Relaxed structures from a DFT study of the gas-phase ligand exchange NiCl2 + GeH4 → NiHCl + GeH3Cl

They can include metastable forms and fragments. Learned potentials proposed many of the starting structures.

The reactants' complex (2 Cl, 1 Ge, 4 H and 1 Ni atoms, triplet), relaxed in ωB97X-D3(BJ):
8
pbc="F F F"
Ni 1.235 0.755 0.781
Cl 0.347 0.8 2.698
Cl 2.206 1.374 -0.993
Ge -0.817 -0.564 -0.529
H 0.568 -0.789 0.21
H -0.555 -1.027 -1.959
H -1.204 0.911 -0.451
H -1.781 -1.461 0.243
